Calculated properties

r2SCAN gives Ca3RuGa3 in C2/m an elastic constant C$_{44}$ of 30.6 GPa, an elastic constant C$_{55}$ of 23.3 GPa, an elastic constant C$_{66}$ of 32.7 GPa, an elastic constant C$_{15}$ of -3.6 GPa, an elastic constant C$_{25}$ of 2.5 GPa and an elastic constant C$_{35}$ of -3.4 GPa.
r2SCAN gives Sr3Pd4Si2 in C2/m a plasma frequency of 3.80 eV, a root mean square (RMS) electron velocity on the Fermi surface of 5.14 ×10⁵ m/s, a resistivity–mean free path product (ρλ) of 20.6 ×10⁻¹⁶ Ω m², a smallest intraband plasma frequency of 1.27 eV, a highest plasma frequency ω$_{p}$ in any direction of 5.63 eV and a ρλ product along the best axis of 10.6 ×10⁻¹⁶ Ω m².
r2SCAN predicts that CsPO$_{2}$Cl$_{2}$ in Pnma has a zz component of the Cs electric-field-gradient tensor in its principal axis system of 3.28 ×10²¹ V/m², a η$_{Q}$(Cs) of 0.23, an unsigned quadrupole coupling constant (QCC) of Cs of 0.272 MHz, a highest pure quadrupole resonance frequency of cesium of 0.058 MHz, a zz component of the P electric-field-gradient tensor in its principal axis system of -10.4 ×10²¹ V/m² and a η$_{Q}$(P) of 0.38.
r2SCAN gives TiTa3B8 in P6/mmm a real dielectric function ε$_{1}$(633 nm) of -11 and an imaginary part of the relative permittivity at 633 nm of 19.
r2SCAN+rVV10 predicts that ZnLa$_{2}$Sb$_{4}$ in P-4m2 has a plasma frequency of 4.43 eV, a root mean square (RMS) electron velocity on the Fermi surface of 7.67 ×10⁵ m/s, a resistivity–mean free path product (ρλ) of 23.0 ×10⁻¹⁶ Ω m², a smallest intraband plasma frequency of 1.76 eV, a highest plasma frequency ω$_{p}$ in any direction of 5.28 eV and a ρλ product along the best axis of 17.4 ×10⁻¹⁶ Ω m².
HSE06 gives Hg$_{2}$BrF in Cm a computed minimum direct band gap of 3.15 eV, a computed fundamental gap including spin–orbit effects of 2.58 eV and a computed direct band gap with SOC of 3.06 eV.
r2SCAN gives SnRhTi in P6$_{3}$/mmc an unscreened free-carrier plasma energy ħω_p of 3.47 eV, a minimum unscreened plasma energy over polarizations of 3.36 eV, a lowest plasmon frequency of 18.52 eV, a quasi-static Q$_{LSPR}$ (−ε$_{1}$/ε$_{2}$) at 633 nm of 0.06, a solar absorptance of an opaque sample of 44 % and a visible light transmittance of a 10 nm film of 32 %.
r2SCAN gives RuY$_{2}$LaSr in P4/mmm a La–Ru nearest-neighbor distance of 2.79 Å, an Y–Ru nearest-neighbor distance of 2.79 Å and a Sr–La nearest-neighbor distance of 3.94 Å.
r2SCAN gives MgAu2 in Cmcm an enthalpy of formation of -0.5 eV/atom.
r2SCAN gives HfRb$_{2}$O$_{3}$ in Cmcm a Hf–O nearest-neighbor distance of 1.90 Å and a Rb–O nearest-neighbor distance of 2.82 Å.
r2SCAN gives CaB$_{3}$O$_{4}$(OH)$_{3}$·H$_{2}$O in P2$_{1}$/c a H–O nearest-neighbor distance of 0.97 Å, a B–O nearest-neighbor distance of 1.36 Å and a Ca–O nearest-neighbor distance of 2.33 Å.
r2SCAN gives LiMgN$_{2}$H$_{18}$B$_{3}$ in P6$_{3}$/m a volume of 8 Å3/atom.